With ωB97M-V//ωB97X-D3(BJ), we obtain for the gas-phase dissociation Cu(nacnac)(PH3)⁺ → Cu(nacnac) + PH3⁺ (nacnac: N,N'-dimethyl-2,4-pentanediiminato) (remark: not checked against measurements) a dissociation energy at 0 K of 4.63 eV.
Calculations on an In atom (bonded to 5 O; to 6 O without the defect; 3.66 Å from the defect) at an O vacancy (charge 0; the missing O was bonded to 4 In; nearest metals In at 1.9 Å, In at 2.1 Å, In at 2.2 Å, Ga at 3.3 Å and In at 3.6 Å) in amorphous ternary oxide containing indium and gallium in a mole ratio of 1 to 2 with r²SCAN (remark: such values missed their lab check, which had only other elements; a learned potential made the glass) yield a quadrupole coupling C_Q of ¹¹⁵In of -382 MHz and a field-gradient asymmetry η of 0.51.